DFT results

| crystal | case | functional | remark | result |
|---|---|---|---|---|
| polar orthorhombic (Pca21) HfO2 with Y on 12.5% of the cation sites, Ge on 6.25% of the cation sites and compensating vacancies on 3.12% of the O sites | stress-free, one quasi-random Hf26Y4Ge2O62 cell, single domain, axis 1 the long one and 3 along the polarization as counted from fluorite | DFT (LDA) | not checked against measurements | e31 -0.73 C/m²; e32 -0.99 C/m²; e15 0.10 C/m²; e24 0.65 C/m² |
| Mo(110)-(2×1) with 0.5 ML of O in threefold hollow sites | C atom (in C4H10O3P; bonded to 2 H and 2 C; one of 2 alike) of reacted BuPO3H2 (split into C4H10O3P (on Mo) and H (on O)), coverage 0.55 per nm² | RPBE ΔSCF on r2SCAN+rVV10 geometries | not checked against measurements; other products may be lower | core-level C 1s binding-energy shift (relative to C bonded to 2 H and 2 C in gaseous BuPO3H2, a mean over 2 such atoms, after adding the adsorbate-free surface's work function) -0.53 eV |